{"compound": "W2VSnS8", "space_group": "Imm2, orthorhombic", "system": "-2.25% biaxial strain parallel to (010)", "method": "HSE12s", "theoretical E_gap [eV]": 0.00}
{"compound": "B2 lithium chloride", "method": "DFT (LDA)", "ΔE relative to the B1 phase [meV atom⁻¹]": 282.9}
{"compound": "Cu2InGa4", "space_group": "C2/m", "system": "-1.5% biaxial strain in the (100) plane", "method": "SOGGA", "average volume per atom [A^3/atom]": 16.4}
{"compound": "SmSF", "space_group": "P4/nmm, tetragonal", "system": "at 4 GPa", "method": "mTASK", "electronic DOS in a window of about ±0.2 eV centered on the Fermi energy [states/eV per atom]": 0.957, "spin polarization near the Fermi level [%]": 99.92, "maximum local spin moment [μ_B]": 5.086}
{"compound": "BeMg3S2Se2", "space_group": "R3m", "system": "-2.25% biaxial strain in the (10-10) plane", "method": "M05", "theoretical smallest direct gap [eV]": 4.925}
{"compound": "Hf2Ni6B", "space_group": "Fm-3m, cubic", "method": "vdW-DF2", "electronic DOS in a window of about ±0.2 eV centered on the Fermi energy [states/eV per atom]": 0.706}
{"compound": "Ta2CrMo", "space_group": "P4/mmm", "method": "DFT-PBEsol", "electronic DOS in a window of about ±0.2 eV centered on the Fermi energy [states/eV per atom]": 0.834, "avg. Fermi velocity vF [10⁵ m/s]": 5.552}
{"compound": "Sr3In3Ge2TaO14", "space_group": "P321, trigonal", "method": "DFT (LDA)", "theoretical E_gap [eV]": 2.74}